gaseous MnCp(CO)(NCMe) (name: (acetonitrile)(carbonyl)(cyclopentadienyl)manganese) was studied in ωB97M-V without VV10//ωB97X-D3(BJ) (remark: not checked against measurements; a ground state's spin is unsure), where its static isotropic electronic polarizability α_iso equals 20.3 Å³.

N-decorated O vacancy near the interface of amorphous Hf0.5Zr0.5O2 on amorphous SiO2 (at a depth of 1.2 Å in amorphous Hf0.5Zr0.5O2 from interface 1) was studied in TASK (remark: one site in one model; a metastable level in HSE06; the same calculation in HSE06 missed its lab check), where its defect level (0/-1) above EV of a-Hf0.5Zr0.5O2 equals 1.29 eV.

Within G0W0@ωB97X-D3(BJ)//ωB97X-D3(BJ), gaseous AsF2Cl (name: chlorodifluoroarsine) (remark: not checked against measurements) is found to have a binding energy of the occupied level numbered 10 from the HOMO, degenerate sets counted once of 21.3 eV, a binding energy of the occupied level numbered 11 from the HOMO, degenerate sets counted once of 25.8 eV and a binding energy of the occupied level numbered 12 from the HOMO, degenerate sets counted once of 37.3 eV.

A Ga atom (bonded to 5 O at 1.90 to 2.06 Å) in non-crystalline In-Ga oxide of metal composition In:Ga = 1:5 (defect-free, melt-quenched sample 7) was studied in r²SCAN with semicore states (remark: such values missed their lab check; a learned potential made the glass), where its ⁷¹Ga quadrupole coupling constant (C_Q) equals 13.9 MHz.

polar orthorhombic (Pca21) HfO2 with Al on 6.25% of the cation sites and Nb on 6.25% of the cation sites (on a (001) polar-phase template at 0% epitaxial strain, in its own energetically favored orientation, one Hf28Al2Nb2O64 quasirandom configuration) was studied in r²SCAN+rVV10, where its cell volume normalised by the number of cation sites equals 32.72 Å³ and its average in-plane stress (positive = tensile, negative = compressive) equals 0.0 GPa.

Within GGA-PBEsol, layered hexagonal (held flat) Zn0.67Mg0.33O with Sc on 12.5% of the cation sites and compensating vacancies on 6.25% of the cation sites (stress-free, one quasi-random Zn23Mg16Sc6O48 cell) (remark: not checked against measurements) is found to have an energy referenced to the wurtzite polymorph of -6.2 meV per formula unit.

Within HSE, a magnesium–phosphorus defect pair (MgSi–PSi) in α-quartz silicon(IV) oxide (P3221, #154) (total magnetic moment 0 μB for q = +1 and 1 μB for q = 0, metastable configuration at q = 0) (remark: it has rearranged away from the named sites; a lower electronic state was found; one vibration describes it poorly; such barriers missed their lab check, and real ones can be far lower) is found to have an Eb,p (classical, CC diagram, q = 0 before capture) of 0.67 eV.

Within RPBE//r²SCAN+rVV10, the etch step (*N)2(*NH)SiF + HF(g) + H2O(g) → (*N)2SiF2 + *NH2 + H2O(g) (HF breaking the Si-N back bond (to *NH), with H2O as the proton's relay) on amorphous Si3N4 surface terminated with 4.3 NH2 and 4.3 NH per nm² (cleavage of the 1.70 Å bond of the Si initially coordinated by F at 1.61 Å and N at 1.70, 1.78 and 1.82 Å, cell area 1.16 nm²) (remark: not checked against measurements; one patch of a glass that a learned potential made; one site of one small amorphous model; the surface is metastable, as it has a lower form) is found to have an E(slab with both reactants co-adsorbed) − E(slab) − ΣE(isolated molecules) of -0.94 eV.

Within DD-r²SCAN, a vacancy of Sb in zinc-blende GaSb (F-43m) (net spin 1 μB at charge 0 and 0 μB at charge -1) (remark: one charge is never the lowest (negative U); the same atoms are lower as another defect; from an extrapolated curve; such values missed their lab check) is found to have a reorganization energy in charge state 0, from the optimized geometry of charge state -1 of 0.43 eV.

the gas-phase ion-pair formation e⁻ + AsCl2(SMe) → AsCl2⁻ + SMe⁺ (rearranged) + e⁻ was studied in ωB97M-V//ωB97X-D3(BJ) (remark: not checked against measurements; a ground state's spin is unsure), where its thermodynamic threshold (T = 0 K) equals 8.55 eV.

Within PBEsol on HSE06 geometries, a gallium–molybdenum defect pair (GaIn–MoIn) in bixbyite indium sesquioxide (charge +1, spin 1, on the In site with 6 O at a mean 2.18 Å and the In site with 6 O at a mean 2.19 Å, about C1 symmetry, nucleus: Ga with 6 O at 2.00 to 2.24 Å, part of the defect, 3.35 Å from the atom with the most spin) (remark: not a gapped ground state in this method) is found to have a nuclear quadrupole coupling constant (NQCC) of gallium-69 of 17.7 MHz and a Voronoi spin population of the atom of 0.017 electrons.

the gas-phase reaction ZrF(OMe)3 → ZrF(OMe)2 + OMe was studied in a collision-limit estimate on CCSD(T)//PBE0-D3(BJ) (remark: not checked against measurements), where its upper limit of log10 k∞ (k∞ in s⁻¹) at 200 °C equals -33.6, its upper limit of log10 k∞ (k∞ in s⁻¹) at 300 °C equals -24.2 and its upper limit of log10 k∞ (k∞ in s⁻¹) at 400 °C equals -17.7.

Within LAK on r²SCAN geometries, an O atom (bonded to 1 In, 1 Ga and 1 Zn; 2.89 Å from the defect) at an O vacancy holding two H (charge 0; as two H on metals; the missing O was bonded to 1 In, 1 Ga and 1 Zn; nearest metals Ga at 1.7 Å, Zn at 2.0 Å, In at 2.6 Å, Zn at 3.0 Å and In at 3.6 Å) in a-InGaZnO4 at a low density of 5.24 g/cm³ (remark: such values missed their lab check; a learned potential made the glass; includes a lasting rearrangement of the glass) is found to have an oxygen-17 quadrupolar coupling C_Q of -4.05 MHz.

the reaction SiH4* + Cl* → SiH3* + HCl* on Si-terminated Mo3Si(110) precovered with 8.9 Cl per nm² (1.35 nm² cell) was studied in rev-vdW-DF2 (remark: not checked against measurements; the layer rearranges into a higher form than its reference, and a lower one may exist), where its surface reaction energy ΔE, each adsorbate in its own cell equals 0.45 eV.

Within r²SCAN molecular dynamics, one impact of a neutral 25 eV Ar atom on Si(111)-OH with 100 % atop coverage of the top Si atoms (normal incidence, aimed 0.1 Å from the highest Si atom, on a line passing 0.70 Å from H 2.1 Å above the top and 0.18 Å from O 1.7 Å above the top, slab at 0 K, depth measured below the host's highest atom, negative above it) (remark: one trajectory, not a mean) is found to have an instantaneous slab kinetic energy (t = 326.7 fs) of 3.37 eV.

Within PBEsol on HSE06 geometries, selenium substituting for carbon (SeC) in 4H-carborundum (P63mc, #186) (4H polytype, charge +1, spin 1/2, on the hexagonal site of C, about Cs symmetry, nucleus: C with 4 Si at 1.84 to 1.89 Å, 1.84 Å from the atom with the most spin, mean of 2 alike) is found to have a ¹³C isotropic hyperfine parameter a_iso of 14.7 MHz, an axial component b of the carbon-13 hyperfine tensor (A∥ = a + 2b) of 1.54 MHz and a Voronoi spin population of the atom of 0.023 electrons.

Within r²SCAN+rVV10, one Si atom on free-standing monolayer h-BN with a 21.8° tilt boundary of pentagons and heptagons, with B-B bonds (the relaxed defect's two sides differ, and one is called the upper, at the transition state for passing through) (remark: bonds of the sheet break open) is found to have a maximum guest harmonic frequency in the rigid-sheet approximation of 635 cm-1, a wavenumber of the guest's 2nd highest vibration in the harmonic approximation (sheet immobilised) of 543 cm-1 and a 3rd largest harmonic wavenumber from the guest-only partial Hessian (sheet fixed) of 141 cm-1.

Within r²SCAN on HSE06 geometries, a zirconium–nitrogen defect pair (Zr_Hf–N_i) in monoclinic hafnium dioxide (charge +2, spin 1/2, about C1 symmetry, nucleus: N with 2 O at 1.35 to 1.36 Å, 1 Zr at 2.40 Å and 3 Hf at 2.59 to 2.93 Å, part of the defect and with the most spin) (remark: in a test radical the isotropic part was over 25% off the all-electron value) is found to have a ¹⁴N isotropic hyperfine coupling constant of 62.3 MHz and a ¹⁴N dipolar HFCC A_dip (A∥ = A_iso + 2A_dip) of 42.9 MHz.

Within r²SCAN+rVV10, a C atom (bonded to 2 H, C and Ga; C-C 1.53 Å, C-Ga 2.00 Å) of intact adsorbed GaEt3 on clean m-ZrO2(-111) (at a coverage of 0.75/nm²) is found to have a distance from C to its nearest bonded H neighbour of 1.09 Å, a largest bonded C–H distance of 1.10 Å and a height above the topmost non-hydrogen atom of the adsorbate-free surface of 1.9 Å.

Within harmonic transition-state theory on r²SCAN+rVV10//rev-vdW-DF2, the splitting of surface-bound SiH3Cl into adsorbed SiH2Cl and one hydrogen adatom on the silicon-terminated (10-12) face of NbSi2 precovered with 16.3 fluorine atoms per square nanometer (supercell area of 1.53 nm²) (remark: the same calculation in rev-vdW-DF2 missed its lab check on clean surfaces' barriers; the surface itself rearranges; an adsorbed state may be short-lived; the layer rearranges into a higher form than its reference, and a lower one may exist; the layer has a lower arrangement that the search missed; the layer rearranges into a lower form than its reference; may include a further rebuilding of the surface; only an estimate, as no saddle converged; may be too fast, as any rise to the separated fragments isn't counted) is found to have a log10 of the reverse rate constant in s⁻¹ at 300 °C, per site at unit coverages of 11.1.

Within ωB97M-V/SMD//B3LYP-D4, the second intermediate in the aqueous cleavage of the Si-O bond of Si(OH)3-OAs(OH)2 (a cluster model of arsenic-doped oxide) by two HF (3 further explicit waters, etchant at 1 mol/L, its parts already together, associative path; at this point: adduct) is found to have a Si-O WBO (bond to leaving group) of 0.42, a partial charge on the central Si from IAO population analysis of 1.92 e, a leaving O atom charge (IAO) of -0.78 e and a Wiberg bond index (WBI) for the new Si-F bond of 0.51.

Within r²SCAN+rVV10, the reaction N-H* + TiBr4 → N-TiBr3* + HBr (first ligand exchange) on TiN(111), with a full layer of NH in the places of the next N (0.93 nm² cell) (remark: this method missed its lab check on barriers; a higher saddle may lie on the way; a lower path may exist; the path ends above the lowest product, and the step's own rise may be far lower) is found to have an overall barrier height, largest energy difference between any state and a later, higher one, counting desorption of 1.10 eV.

the aqueous reaction SiF3(Si(GeH3)2(SiH3)) + H2O2 → SiF3(OSi(GeH3)2(SiH3)) + H2O (1 M undissociated species in pure water, implicit solvent only) was studied in ωB97M-V/C-PCM//B3LYP-D4 (remark: checked against only a few measurements), where its G(products) − G(reactants) at 25 °C equals -503.7 kJ mol⁻¹.

Within r²SCAN, an N vacancy with 2 H atoms added near the interface between SiO2 and the polar faces of Al0.25Ga0.75N (Al0.25Ga0.75N side of interface 1 with SiO2 (Al0.25Ga0.75N(0001), metal polarity), distance 1.3 Å) (remark: one site in one model; the passivant doesn't stay bonded at the defect; the defect moves or rebonds away from this site; this method missed its lab check) is found to have a d(Ga-H), q = +1 of 1.530 Å, a harmonic Ga-H stretch frequency at charge +1 of 2065 cm-1, a Ga-H stretching-mode wavenumber including anharmonicity, charge state +1 of 2005 cm-1, a harmonic Ga-D stretch wavenumber at charge state +1 of 1471 cm-1 and an anharmonic Ga-D stretching frequency, charge state +1 of 1440 cm-1.